Simulation summary

We ran rVV10 on a 2D sheet of Sn2TaSe6 (C2/m) (1L) and found that its DOS within ~0.2 eV of EF is 0.245 states/eV per atom.
When CoIn5 (I4/mcm) is calculated with DFT-HSE06, the DOS within ~0.4 eV of EF is 0.354 states/eV per atom.
We ran DFT-PBEsol on the (110) surface of GeTe2 (I-42d) (20.5 Å film) and found that its ionization energy is 4.82 eV.
We ran SOGGA on CsCl-type RuV (110) (16.8 Å thick film) and found that its DOS within ~0.2 eV of EF is 1.399 states/eV per atom.
We ran DFT-PBEsol on In4GaAs5 (I-4) and found that its GH is 28.74 GPa, its E_VRH is 74.00 GPa, its elastic tensor component C11 is 90.06 GPa, its elastic tensor component C12 is 38.39 GPa, its elastic tensor component C13 is 45.31 GPa and its elastic tensor component C33 is 83.66 GPa.
We ran r²SCAN+SOC on a neutral Mg vacancy (next to 2 Cu, 1 Ir, 5 La and 4 Mg) in Mg4La2IrCu (Amm2) (24-atom cell) and found that its DOS within ~0.4 eV of EF is 0.607 states/eV per atom.
When neutral Al(Zr) in Al2Zr2Si2C5 (R-3m) (33-atom simulation cell) is calculated with DFT-HSE06, the DOS within ~0.4 eV of EF is 0.082 states/eV per atom.
When As(S) (site 1 of 2) in ZrS2 (zirconium(IV) sulfide) (P63mc) (1 of 16 replaced) is calculated with rVV10 (remark: doubtful), the net μ_spin per cell is 0.222 μ_B and the highest spin magnetic moment among all atomic sites is 0.062 μ_B.
We ran DFT-PBEsol on a neutral Al vacancy (8-fold site) in Ru3Ir2Cu2Al3 (P-1) (30-atom cell) and found that its DOS within ~0.4 eV of EF is 0.989 states/eV per atom.
We ran DFT-HSE06 on the (110) surface of MgSO4 (I41/amd) (7.0 Å film) and found that its calculated lowest direct bandgap is 6.991 eV.
We ran PET-MAD-S 1.6 (machine-learned potential) on Al4NPAs2 (I-42m) and found that its heat of formation is -0.72 eV/atom.
We ran DFT-PBEsol on a film, in (110) orientation, of AlNi2Ta (approximately 13 Å thick, with Fe on the outermost Ni sites) and found that its calculated band gap is 0.00 eV.
We ran r²SCAN-L on Sn(Ti) in Ti2C (dititanium carbide) (I41/amd) (1 of 16 replaced) and found that its DOS within ~0.4 eV of EF is 0.561 states/eV per atom.
When FeLiN (100) (Pmn21) (5.7 Å thick film) is calculated with DFT (LDA), the DOS within ~0.2 eV of EF is 0.567 states/eV per atom, the spin polarization ratio near the Fermi energy is -67.11 % and the highest spin magnetic moment among all atomic sites is 2.111 μ_B.
We ran DFT (LDA) on Pt2Ir (10-10) (P-3m1) (12.0 Å thick film) and found that its DOS within ~0.2 eV of EF is 1.558 states/eV per atom.
When Ge5SnSiC (Cm) is calculated with DFT-r2SCAN, the atomic volume is 20.6 Å^3/atom.
When PdSc (010) (Cmcm) (9.8 Å thick film) is calculated with DFT-r2SCAN, the average nearest-neighbor distance is 2.728 Å, the z_max − z_min of the slab's atomic positions is 7.385 Å and the shortest interatomic distance d_min is 2.702 Å.
We ran DFT-r2SCAN on Au(Ni) in wolframite-type nickel molybdate (P2/c) (1 of 4 replaced) (remark: not the ground state) and found that its cell length a is 4.639 Å, its lattice constant b is 5.770 Å, its cell length c is 4.912 Å, its mean dopant-site bond length (CN = 6) is 2.200 Å and its relative change in volume per atom is 4.478 %.
We ran DFT-r2SCAN on Cu3SbTe4 (I-42m) and found that its DOS within ~0.4 eV of EF is 0.356 states/eV per atom.
We ran DFT-PBEsol on O substituting for F in NaRhF6 (Fm-3m) (4.17% O) (remark: doubtful: the average over energy may be far from the value at the Fermi level itself, and can even change the other way) and found that its DOS within ~0.4 eV of EF is 0.509 states/eV per atom.
We ran DFT-PBEsol on GaCa2Si (010) (Amm2) (8.8 Å thick film) and found that its electron work function is 3.20 eV.
We ran r²SCAN+rVV10 on Cd(Mn) in LaMnO3 (lanthanum manganite) (Pnma) (1 of 8 replaced) and found that its ΔE_sub is 2.64 eV.
When CuNbTe2 (001) (P21/m) (13.8 Å thick film) is calculated with HISS, the calculated band gap is 0.00 eV.
When a 2D sheet of ordered GaSe0.5S0.5 (R3m) (3-layer-thick film) is calculated with DFT (LDA) (remark: doubtful), the electron affinity χ is 4.71 eV.
We ran HSE12s on Sn2Pd6Sc (10-10) (P-62m) (19.4 Å thick film) and found that its calculated band gap is 0.00 eV.
When GaCo4Se8 (F-43m) is calculated with PBEsol+DMFT, the long-time d-shell moment in the paramagnet (maximum over sites) is 0.110 μ_B, the largest equal-time local magnetic moment of any d shell is 1.336 μ_B and the QP mass enhancement is 1.172.
When a neutral He interstitial in Ni6CuGe (P-6m2) (24-atom cell, from the pure elements) is calculated with DFT-r2SCAN (remark: doubtful: it includes the strain energy of another functional's geometry), the formation energy is 4.56 eV.
We ran DFT-HSE06 on Li(Mg) (4-fold site) in Ag4YMg6 (P-6m2) (1 of 18 replaced) and found that its ΔE_sub is 0.04 eV.
When neutral Ti(Si) in PtTiSi (Pnma) (24-atom cell, chemical potentials of the pure elements) is calculated with DFT-r2SCAN, the formation energy is 2.54 eV.
We ran DFT-r2SCAN on As(S) in NpOS (P4/nmm) (1 of 8 replaced) and found that its net μ_spin per cell is 23 μ_B and its highest spin magnetic moment among all atomic sites is 2.777 μ_B.
We ran MACE-MPA-0 (machine-learned potential) on SrTeSe (Cc) (remark: doubtful) and found that its mixing energy relative to SrSe2 and SrTe2 in the C2/c structure is 24.49 meV/atom.
When PdNaPS4 (Fmmm) is calculated with DFT (LDA), the calculated maximum bandgap in the neighbourhood of the Fermi energy is 1.014 eV and the calculated energy gap between occupied and unoccupied states is 1.014 eV.